methylated amorphous SiO2 with 2.8 Si-CH3/nm² and 1.4 OH/nm² (model of SiOCH), reaction O-H* + HfCl4 → O-HfCl3* + HCl at a full inhibitor layer of butylphosphonic acid (bound by BuPO3H2 + OH* → PC4H10O3* + H2O; 0.7 per nm²), 10 Pa gas pressure, 1.45 nm² cell
functional: transition-state theory on optB88-vdW//r2SCAN+rVV10
remark: not checked against measurements; one patch of a glass that a learned potential made; the slab may have a lower form; with estimated vibrations
lg(k/s⁻¹) for the reaction starting from the adsorbed state, 250 °C: -3.5